## Sb4Te3Se3 (No. 8)
HSE06 results
computed minimum direct band gap: 0.31 eV
computed SOC-corrected band gap: 0.00 eV
experimental value: Sb2Se1.5Te1.5 (alloy): optical gap = 0.09 eV (optical properties)

## half-Heusler TiPtSn
r2SCAN shifted to the HSE06 gap results
refractive index extrapolated to infinite wavelength: 4.03
high-frequency relative permittivity: 16.3
n at 589 nm: 5.76
direct absorption onset at α = 1 μm⁻¹: 2.18 eV
computed energy difference ΔE (absorption onset minus band gap): 0.87 eV
direct absorption onset at α = 10 μm⁻¹: 2.24 eV

## Rb2PtI6 (Fm-3m)
r2SCAN+rVV10 shifted to the HSE06 gap results
refractive index extrapolated to infinite wavelength: 2.43
high-frequency relative permittivity: 5.88
n at 589 nm: 3.12
direct absorption onset at α = 1 μm⁻¹: 1.72 eV
computed energy difference ΔE (absorption onset minus band gap): 0.71 eV
direct absorption onset at α = 10 μm⁻¹: 2.08 eV

## CsRb2TcBr8 (P2/m)
r2SCAN+rVV10 results
principal EFG component Vzz at the Cs site: 4.59 ×10²¹ V/m²
Cs-site field-gradient asymmetry parameter: 0.09
Cs quadrupolar coupling magnitude: 0.381 MHz
highest Cs NQR frequency: 0.082 MHz
principal EFG component Vzz at the Rb site: -2.61 ×10²¹ V/m²
Rb-site field-gradient asymmetry parameter: 0.21

## Ag2TeS3 (No. 36)
r2SCAN+rVV10 results
energy separation between the two highest valence bands: 0.00 eV

## K2CrBr4 (No. 123)
r2SCAN+U+rVV10 results
hole eff. mass (c direction): 7.9 m_0

## Rb2PuO5 (P4/mmm)
r2SCAN results
ρλ along the worst axis: 204 ×10⁻¹⁶ Ω m²
current spin polarisation P: -100 %

## CrNi5 (No. 189)
r2SCAN results
ħω_p: 3.15 eV
RMS Fermi velocity: 2.24 ×10⁵ m/s
product of electrical resistivity ρ and carrier mean free path λ: 12.7 ×10⁻¹⁶ Ω m²
lowest plasma frequency ωp: 2.82 eV
ωp,max: 3.30 eV
ρλ product along the best axis: 11.6 ×10⁻¹⁶ Ω m²

## Ag4Au2In3 (No. 2)
r2SCAN results
mean Bader atomic volume of silver: 18.1 Å³
mean Bader atomic volume of gold: 21.7 Å³
mean Bader atomic volume of indium: 18.1 Å³

## Ba3LaPt2O9 (No. 15)
r2SCAN results
magnetic moment per atom: 0.1 μB per atom

## LiSnBr3 (No. 36)
r2SCAN+rVV10 results
in-plane electron effective mass: 0.61 m_0
electron effective mass mn* (density of states): 2.4 m_0
NC (300 K): 9e+19 per cm³
CB1–CB2 separation: 0.01 eV
valence-band hole effective mass: 2.6 m_0
in-plane hole effective mass: 2.4 m_0

## cubic potassium hexafluoromanganate(IV)
r2SCAN+U shifted to the HSE06 gap results
direct absorption onset at α = 10 μm⁻¹: 6.64 eV
optical absorption coefficient for vertical transitions at a wavelength of 589 nm: 0.00 per μm
limiting efficiency of a 0.5-micrometre-thick solar cell based on the direct absorption spectrum: 0.0 %

## CaZnSiO4 (No. 63)
r2SCAN results
distance between the nearest silicon and oxygen atoms: 1.63 Å
distance between the nearest zinc and oxygen atoms: 1.94 Å
distance between the nearest calcium and oxygen atoms: 2.32 Å

## TaNb3Ni2 (No. 42)
r2SCAN results
spectral reflectance R(λ) at 450 nm: 55 %
spectral reflectance R(λ) at 550 nm: 59 %
spectral reflectance R(λ) at 633 nm: 63 %
spectral reflectance R(λ) at 650 nm: 63 %

## Tl2Pb2TeO6 (C2/m)
r2SCAN results
energy separation between the two highest valence bands: 0.12 eV

## SrPd2Zn3 (P6/mmm)
r2SCAN results
principal EFG component Vzz at the Sr site: 11.6 ×10²¹ V/m²
Sr-site field-gradient asymmetry parameter: 0.00
Sr quadrupolar coupling magnitude: 85.8 MHz
highest Sr NQR frequency: 14.3 MHz
principal EFG component Vzz at the Pd site: 1.19 ×10²¹ V/m²
Pd-site field-gradient asymmetry parameter: 0.00